Computed values

Mg7Sn in I4/mmm, No. 139, (100) facet, 11.2 Å thick layer by vdW-DF-cx (remark: doubtful) → density of electronic states g(E) within roughly 0.2 eV on either side of the Fermi level 0.481 states/eV per atom
MgSc3Ni2 in P4/mmm, (101) surface, 9.1 Å film by TASK → density of electronic states g(E) within roughly 0.2 eV on either side of the Fermi level 0.752 states/eV per atom
Mg3LaY2Ir3 in Amm2 by mBEEF → density of electronic states g(E) within roughly 0.2 eV on either side of the Fermi level 0.491 states/eV per atom
YNi6Ge6 in P6/mmm, No. 191, (10-11) facet, 3.8 Å thick layer by HISS → density of electronic states g(E) within roughly 0.2 eV on either side of the Fermi level 0.462 states/eV per atom
Pt2Cu3Al2 in R3m, No. 160 by GGA-PBEsol → density of electronic states g(E) within roughly 0.2 eV on either side of the Fermi level 0.437 states/eV per atom
AgF in P63/mmc, (10-10) surface, 13.2 Å film by r²SCAN+SOC → density of electronic states g(E) within roughly 0.2 eV on either side of the Fermi level 0.088 states/eV per atom
ScHfSn, film, in (100) orientation,, approximately 8 Å in thickness, {110}-oriented with respect to the parent tetragonal axes by MS1 → density of electronic states g(E) within roughly 0.2 eV on either side of the Fermi level 0.944 states/eV per atom
SrMgAuAg in R3m, No. 160, (11-20) facet, 7.0 Å thick layer by r²SCAN (remark: doubtful) → density of electronic states g(E) within roughly 0.2 eV on either side of the Fermi level 0.435 states/eV per atom
Sc2FeCo3, film, in (10-10) orientation,, film thickness ~8 Å, plane indexed on the ordered lattice by AM05 → density of electronic states g(E) within roughly 0.2 eV on either side of the Fermi level 1.256 states/eV per atom, spin polarization near the Fermi level -46.21 %, maximum atom-resolved spin moment 2.010 Bohr magnetons
Sc3Zn2Ga in P4/mmm, No. 123, (110) facet, 7.0 Å thick layer by HSEsol → density of electronic states g(E) within roughly 0.2 eV on either side of the Fermi level 0.672 states/eV per atom
YRu4P2 in P4_2/mnm, No. 136, (001) facet, 9.4 Å thick layer by GGA-PBEsol → density of electronic states g(E) within roughly 0.2 eV on either side of the Fermi level 1.055 states/eV per atom
Mg8Pt2Ni in C2/m, No. 12, (110) facet, 12.8 Å thick layer by SOGGA → density of electronic states g(E) within roughly 0.2 eV on either side of the Fermi level 0.397 states/eV per atom
Sc4Ag2ZnGa in R-3m, (11-20) surface, 9.5 Å film by LDA → density of electronic states g(E) within roughly 0.2 eV on either side of the Fermi level 1.128 states/eV per atom
AuAgIn4 in P4/mmm, (101) surface, 7.6 Å film by r²SCAN+SOC → density of electronic states g(E) within roughly 0.2 eV on either side of the Fermi level 0.458 states/eV per atom
MgPdGa in I4mm, No. 107, (100) facet, 4.9 Å thick layer by rMS-RPBEl (remark: doubtful) → density of electronic states g(E) within roughly 0.2 eV on either side of the Fermi level 0.474 states/eV per atom
WSi2C3 in Imm2, No. 44, (100) facet, 4.6 Å thick layer by GGA-PBEsol → density of electronic states g(E) within roughly 0.2 eV on either side of the Fermi level 0.235 states/eV per atom
FeCo2Ni in R3m, No. 160, (11-20) facet, 3.7 Å thick layer by HSE (remark: doubtful: the run may have ended in a false, metastable or unconverged electronic or spin state) → density of electronic states g(E) within roughly 0.2 eV on either side of the Fermi level 0.148 states/eV per atom, spin polarization near the Fermi level 62.01 %, maximum atom-resolved spin moment 3.279 Bohr magnetons
CrNi5 in P4/mmm, No. 123, (101) facet, 9.5 Å thick layer by HSE12 → density of electronic states g(E) within roughly 0.2 eV on either side of the Fermi level 0.254 states/eV per atom, maximum atom-resolved spin moment 3.567 Bohr magnetons
Co4Pt3Pd2Ni in P4/mmm, No. 123, (110) facet, 7.5 Å thick layer by GGA-PBEsol → density of electronic states g(E) within roughly 0.2 eV on either side of the Fermi level 1.392 states/eV per atom, spin polarization near the Fermi level -62.31 %, maximum atom-resolved spin moment 2.073 Bohr magnetons
Ge2Te3 in P-31m, No. 162, two-dimensional structure, number of layers: 1 by r²SCAN+rVV10 → density of electronic states g(E) within roughly 0.2 eV on either side of the Fermi level 0.465 states/eV per atom
SrFeN2 in P21/c, (001) surface, 12.3 Å film by r²SCAN → density of electronic states g(E) within roughly 0.2 eV on either side of the Fermi level 0.498 states/eV per atom
AuCu5 in Cmmm, No. 65, (100) facet, 3.7 Å thick layer by r²SCAN → density of electronic states g(E) within roughly 0.2 eV on either side of the Fermi level 0.293 states/eV per atom
Ta3Ag2, film, in (110) orientation,, about 7 Å thick, with cadmium in place of the outermost silver by HSE12s → density of electronic states g(E) within roughly 0.2 eV on either side of the Fermi level 0.677 states/eV per atom
TiPdAu2 in Pmmn, No. 59 by TM → density of electronic states g(E) within roughly 0.2 eV on either side of the Fermi level 0.621 states/eV per atom